DFT results

When Nb₅Se₈ (space group C2/m, No. 12) is calculated with r2SCAN+rVV10, the volume is 20.8 Å³/atom.
We ran HSE06+D3 on RuPoBr₆ (space group P-1, No. 2) (remark: the magnetic order is undecided) and found that its largest atomic moment is 0.75 μB and its magnetisation is 0.00 T.
When CuIn₃Te₅ (space group Cc, No. 9) is calculated with r2SCAN+rVV10, the formation energy is -0.37 eV/atom.
We ran r²SCAN on W₇Mo (space group Im-3m, No. 229) and found that its shear modulus is 156 GPa and its Young's modulus is 401 GPa.
When Ag2InI5 (space group C2) is calculated with HSE06, the computed least direct gap is 2.33 eV.
We ran r²SCAN on Sr₂MnOS₃ (space group P2, No. 3) and found that its largest atomic moment is 4.22 μB, its magnetisation is 0.00 T and its lead of parallel spins over the best other order is -82 meV per magnetic atom.
We ran r2SCAN+U on FeSc₂AlO₆ (space group P31m, No. 157) and found that its formation energy is -3.23 eV/atom.
We ran HSE06 on LiCaB₃As (space group I4/mmm, No. 139) and found that its computed band gap is 0.00 eV.
We ran r2SCAN+U on CuMn(CO₃)₂ (space group P-1, No. 2) and found that its volume is 9.8 Å³/atom.
When ZnGa₂O₂ (space group Pbca, No. 61) is calculated with r²SCAN, the density is 4.83 g/cm³, the energy above competing phases is 189 meV/atom and the cohesive energy is 3.79 eV/atom.
We ran r²SCAN on CuIrO2 (space group Pmmm) and found that its largest atomic moment is 0.40 μB, its magnetisation is 0.00 T, its size of the spin polarisation at Fermi level is 0.00 % and its lead of parallel spins over the best other order is -9 meV per magnetic atom.
We ran r2SCAN+rVV10 on BiScIrO₆ (space group P2₁2₁2₁, No. 19) and found that its net magnetic moment is 0.00 μB/atom.